Calculated properties

HSE06 predicts that an interstitial Li atom neighboring a substitutional N impurity at the O site (Li_i–N_O) in monoclinic HfO2 (charge +1, spin 1/2, on the O site with 3 Hf at a mean 2.08 Å, about C1 symmetry, nucleus: Hf with 6 O at 2.07 to 2.23 Å, 1 N at 2.15 Å and 1 Li at 2.46 Å, 2.15 Å from the atom with the most spin) (remark: this charge is never the stable one; the isotropic part lacks core polarization) has a ¹⁷⁷Hf principal hyperfine coupling constant (smallest in magnitude) of -15.2 MHz, a ¹⁷⁷Hf principal hyperfine coupling constant (middle by magnitude) of -16.2 MHz and a ¹⁷⁷Hf principal hyperfine coupling constant (largest in magnitude) of -18.2 MHz.